Calculations on Sn2AuNi in Pmmn with DFT-PBEsol yield an enthalpy of formation of -0.20 eV atom⁻¹.
With PET-MAD-S 1.6 (machine-learned potential), we obtain for ordered CdSn0.5Ge0.5P2 in I-4 an enthalpy of formation of -0.17 eV atom⁻¹.
Calculations on InCuPtHf in F-43m with DFT-r2SCAN yield an enthalpy of formation of -0.62 eV atom⁻¹.
Calculations on LaBa3O4 in C2/m with DFT-HSE06 (remark: doubtful: it includes the strain energy of another functional's geometry) yield an enthalpy of formation of -2.65 eV atom⁻¹.
Calculations on La3Si2CO9F3 in Amm2 with SevenNet-l3i5 (machine-learned potential) yield an enthalpy of formation of -2.96 eV atom⁻¹.
With WC, we obtain for Ir6Zr2B in Fm-3m (remark: doubtful: it includes the strain energy of another functional's geometry) an enthalpy of formation of -0.83 eV atom⁻¹.
With DFT-PBEsol, we obtain for Pt3Co7 in C2/m an enthalpy of formation of -0.04 eV atom⁻¹.
Calculations on MgAl3Sc2Cd2 in Immm with r2SCAN-L yield an enthalpy of formation of -0.25 eV atom⁻¹.
With SevenNet-0 (machine-learned potential), we obtain for SnGePt2O8 in Immm an enthalpy of formation of -1.03 eV atom⁻¹.
With MACE-MPA-0 (machine-learned potential), we obtain for ordered InTa0.5Nb0.5O4 in P2 an enthalpy of formation of -2.44 eV atom⁻¹.
With DFT-HSE06, we obtain for Co3Si7 in Im-3m an enthalpy of formation of -0.22 eV atom⁻¹.
With r2SCAN+rVV10, we obtain for Pb5S3Se2 in I4/mmm an enthalpy of formation of -0.70 eV atom⁻¹.
Calculations on Ir6TiMg5 in Immm with DFT-HSE06 (remark: doubtful: it includes the strain energy of another functional's geometry) yield an enthalpy of formation of -0.58 eV atom⁻¹.
Calculations on In2SbSe in P4/mmm with MACE-MPA-0 (machine-learned potential) yield an enthalpy of formation of -0.26 eV atom⁻¹.
With vdW-DF3-opt1, we obtain for Zr2HfN in Cmc2_1 (remark: doubtful: it includes the strain energy of another functional's geometry) an enthalpy of formation of -1.06 eV atom⁻¹.
Calculations on CdHg2Zn2Se5 in I-4m2 with DFT (LDA) (remark: doubtful: it includes the strain energy of another functional's geometry) yield an enthalpy of formation of -0.43 eV atom⁻¹.
With DFT-PBEsol, we obtain for Ga2Ni2Ca in P4/nmm an enthalpy of formation of -0.45 eV atom⁻¹.
Calculations on Gd2S3-type scandia in Pnma with mBEEF (remark: doubtful: it includes the strain energy of another functional's geometry) yield an enthalpy of formation of -3.68 eV atom⁻¹. Experimentally, Sc2O3 (Ia-3) has a formation enthalpy of -1910.6 kJ/mol.
With GAM, we obtain for ordered NbPtS2Te1.5Se0.5 in P1 (remark: doubtful: it includes the strain energy of another functional's geometry) an enthalpy of formation of -0.18 eV atom⁻¹.
Calculations on AuCuSn2 in P-3m1 with r2SCAN+SOC (remark: doubtful: it includes the strain energy of another functional's geometry) yield an enthalpy of formation of -0.07 eV atom⁻¹.
With MACE-MPA-0 (machine-learned potential), we obtain for PdCo4Fe5 in P4/m an enthalpy of formation of -0.02 eV atom⁻¹.
With rMS-RPBEl, we obtain for AuIn3Sr4N4 in I4mm (remark: doubtful: it includes the strain energy of another functional's geometry) an enthalpy of formation of -0.29 eV atom⁻¹.
With DFT (LDA), we obtain for InTi2N in R3m (remark: doubtful: it includes the strain energy of another functional's geometry) an enthalpy of formation of -1.37 eV atom⁻¹.
With DFT-r2SCAN, we obtain for Mo3TaSe2S4Te2 in Cm (remark: doubtful: it includes the strain energy of another functional's geometry) an enthalpy of formation of -0.78 eV atom⁻¹.